Computed values

* ordered GaTe0.5S0.5 (space group No. 12), two-dimensional structure, layer count 2: rVV10 energy of cleavage 0.30 J m-2
* MgB2F8 (space group No. 12), two-dimensional structure, 1 ML: r2SCAN+D3(BJ) energy of cleavage 0.26 J m-2